According to HSE06, on the structure from r2SCAN, of the electrons alone, at long wavelengths, Gd2MgHfO6 (P21/m) has a birefringence of 0.055 and a refractive index of 1.999. According to r2SCAN, against HSE06's band edges, a fluorine interstitial defect in Al2SeO6 (P42/mnm) has a defect's donor level, below the conduction-band bottom of 1.33 eV, a defect's acceptor level, above the valence-band top of 2.16 eV and a defect's deepest level, from the nearer band edge of 1.33 eV. At the r²SCAN level, NiHf11O24 (P-1) shows an energy of formation of -3.51 eV per atom. At the r²SCAN level, Ca3Ga3Ge2SbO14 (P321) shows a density of 4.66 g/cm³, an energy above competing phases of 14 meV/atom and a cohesive energy of 5.15 eV/atom. At the r²SCAN level, W9C4 (R32) shows an energy of formation of 0.01 eV per atom. At the r²SCAN level, the (11-20) surface plane of Co3Ge2Sb (P6/mmm) (slab: large) shows an adsorption energy of H by r2SCAN of -0.63 eV, an adsorption energy of Cl by r2SCAN of -1.90 eV and an adsorption energy of H less that of Cl by r2SCAN of 1.26 eV. According to r2SCAN+rVV10, Be4TeSe3 (Pmn21) has a volume of 18.3 Å³ per atom. According to PET-MAD, the (010) surface plane of Sc5As4Se (Immm) has an adsorption energy of whole H2 by a learned potential, which relaxed the structures of -0.21 eV.